Calculated properties

When the gas-phase dissociative ionization e⁻ + SiCl(OMe) → SiCl⁺ + OCH3 + 2 e⁻ is calculated with B2GP-PLYP-D3(BJ)//ωB97X-D3(BJ) (remark: not checked against measurements), the thermochemical threshold energy at 0 K is 12.08 eV.
We ran HSE06 on wurtzite AlN doped with Hf (6.25% of cation sites), charge-compensated by cation vacancies (2.08% of cation sites) (0 GPa, Al44Hf3N48 quasirandom supercell, single configuration) (remark: the same calculation in r2SCAN+rVV10 missed its lab check) and found that its electromechanical coupling kt² is 9.5 %.